DFT results

[PBEsol] MgCd4Zn3O8 (Pm): calculated widest gap near the Fermi level = 0.225 eV, calculated gap between filled and empty levels = 0.225 eV